Calculated properties

With PET-MAD-S 1.6 (machine-learned potential), we obtain for AuRbCsAs (No. 40) an E_form of -0.60 eV per atom.

With AM05, we obtain for ZnAg2GeTe4 (No. 121) (remark: doubtful: it includes the strain energy of another functional's geometry) an E_form of -0.12 eV per atom.

With PBEsol+D4, we obtain for Cs6OTe2 (No. 164) an E_form of -1.08 eV per atom.

With r2SCAN meta-GGA, we obtain for Sr3GeO (No. 74) an E_form of -1.60 eV per atom.

With HSE06 hybrid DFT, we obtain for IrRu (Pm-3m) (remark: doubtful) an E_form of 0.47 eV per atom.

With PET-MAD-S 1.6 (machine-learned potential), we obtain for BGa4P4Sb (No. 160) an E_form of -0.20 eV per atom.

Calculations on TaSi (Cmcm) with RPA@r²SCAN yield an E_form of -0.38 eV per atom.

Calculations on cadmium diarsenide (No. 164) with DFT (PBEsol) yield an E_form of 0.08 eV per atom. In the lab, CdAs2 (I4122) shows a formation enthalpy of -4.2 kcal/mol (298 K).

With DFT-LDA, we obtain for Na2TlTaSe4 (I-42m) an E_form of -0.79 eV per atom.

With DFT-LDA, we obtain for Hg2MgS3 (No. 44) (remark: doubtful: it includes the strain energy of another functional's geometry) an E_form of -0.65 eV per atom.

Calculations on MgZrCuAg (F-43m) with r2SCAN meta-GGA yield an E_form of -0.13 eV per atom.

Calculations on CuYC2 (No. 38) with r2SCAN meta-GGA yield an E_form of -0.18 eV per atom.

Calculations on TlHSe (I4mm) with r²SCAN+rVV10 yield an E_form of -0.15 eV per atom.

Calculations on NbCaSbO6 (No. 8) with optPBE-vdW yield an E_form of -2.52 eV per atom.

Calculations on MgNiRuZr (No. 216) with BEEF-vdW yield an E_form of -0.37 eV per atom.

With DFT (PBEsol), we obtain for CaRb2I3Cl (No. 71) an E_form of -1.85 eV per atom.

With HSE06 hybrid DFT, we obtain for Al3GaSb2As2 (No. 25) an E_form of -0.40 eV per atom.

With BLYP, we obtain for AgLuO (No. 129) an E_form of -2.13 eV per atom.

With DFT (PBEsol), we obtain for BaHN (No. 62) an E_form of -0.68 eV per atom. Experiment gives BaHN (Fm-3m) a formation enthalpy of -225 kJ/mol (298 K).

With SCAN, we obtain for AlTlZnSe3Te (No. 1) (remark: doubtful: it includes the strain energy of another functional's geometry) an E_form of -0.57 eV per atom.

Calculations on AlPdZrLi (No. 216) with DFT (PBEsol) yield an E_form of -0.65 eV per atom.

With RPA@r²SCAN, we obtain for Hf2LiN3 (No. 164) an E_form of -1.62 eV per atom.

Calculations on AgHf4C2S (No. 187) with r2SCAN meta-GGA yield an E_form of -1.03 eV per atom.

Calculations on BaZnGa (P63/mmc) with HSE06 hybrid DFT yield an E_form of -0.31 eV per atom.